HCO adsorbed on O-precovered Ru(0001) with 5.9 O atoms per nm², supercell area of 1.02 nm²
functional: rev-vdW-DF2
remark: this method missed its lab check on clean surfaces; an adsorbed state may be short-lived
ΔΔE_ads vs. clean surface (positive = weaker binding): 0.04 eV

CH<sub>2</sub>CH<sub>2</sub>OH(ad) on a Rh(111) slab preloaded with 1.9 acac ligands per nm², 1.57 nm² cell, acac: acetylacetonate
functional: RPBE//rev-vdW-DF2
remark: the same calculation in rev-vdW-DF2 missed its lab check on clean surfaces; the clean surface's cell may differ in width
ΔΔE_ads vs. clean surface (positive = weaker binding): 0.14 eV